crystal & functional & remark & magnetic moment [μB per atom] \\
\hline
PdCrO2 delafossite & HSEsol & in its own antiferromagnetic order & 0.00 \\